Computed values

Calculations on B_C near the interface of SiO<sub>2</sub> with the polar (0001) and (000-1) faces of 4H-SiC (6.4 Å into the 4H-SiC from interface 1, the Si face, (0001), of 4H-SiC against SiO2) with r²SCAN (remark: one site in one model; the same calculation in HSE06 missed its lab check) yield an ε(0/-1) − E<sub>VBM</sub>, 4H-SiC of 0.39 eV.